Al7BN8 (space group Cm), interstitial Ni, an ordered alloy by r²SCAN (remark: a lower state may be missing) → Ni local moment for q = +2 (PAW sphere) 1.18 Bohr magnetons, Ni local moment for q = +1 (PAW sphere) 0.79 Bohr magnetons, Ni local moment for q = -1 (PAW sphere) 0.08 Bohr magnetons
anatase (TiO$_{2}$), $\mathrm{Ni_{Ti}}$ by r²SCAN → Ni local moment for q = +4 (PAW sphere) 1.43 Bohr magnetons